1. 3C-SiC (F-43m, cubic), Si self-interstitial (Si_{i}), 3C polytype, charge +3, spin 1/2, about C3v symmetry, nucleus: C with 4 Si at 1.87 to 1.89 Å, 5.65 Å from the atom with the most spin, mean of 4 alike: r2SCAN on HSE06 geometries (remark: the cell is far too small for this state; in a test radical the isotropic part was over 25% off the all-electron value) isotropic HFCC for ¹³C 17.2 MHz, dipolar part of the ¹³C hyperfine interaction, (A∥ − A_iso)/2 0.03 MHz
2. diamond (C), substitutional Li dopant (Li_{C}), charge -1, spin 1, about Cs symmetry, nucleus: C with 4 C at 1.53 to 1.55 Å, 2.38 Å from the atom with the most spin, mean of 4 alike: DD-PBE0 on HSE06 geometries isotropic HFCC for ¹³C 13.6 MHz, dipolar part of the ¹³C hyperfine interaction, (A∥ − A_iso)/2 2.36 MHz, site spin magnetisation (Voronoi-cell integration) 0.034 electrons
3. w-AlN, C–B complex (C_{N}–B_{Al}), charge +2, spin 1/2, about Cs symmetry, nucleus: C with 1 N at 1.53 Å, 1 B at 1.54 Å and 2 Al at 2.33 Å, part of the defect and with the most spin: DD-PBE0 on HSE06 geometries isotropic HFCC for ¹³C 68.7 MHz, dipolar part of the ¹³C hyperfine interaction, (A∥ − A_iso)/2 59.4 MHz, site spin magnetisation (Voronoi-cell integration) 0.629 electrons
4. monoclinic HfO2 (P21/c), C on O's site next to Si on Hf's site, charge -1, spin 1/2, on the O site with 4 Hf at a mean 2.20 Å, about C1 symmetry, nucleus: C with 1 Si at 1.85 Å and 3 Hf at 2.33 to 2.51 Å, part of the defect and with the most spin: HSE06 (remark: this charge is never the stable one) isotropic HFCC for ¹³C 47.5 MHz, dipolar part of the ¹³C hyperfine interaction, (A∥ − A_iso)/2 59.7 MHz, site spin magnetisation (Voronoi-cell integration) 0.715 electrons, integrated s spin density inside the atomic PAW sphere 0.019 electrons, N_p↑ − N_p↓ in the atom's PAW sphere 0.340 electrons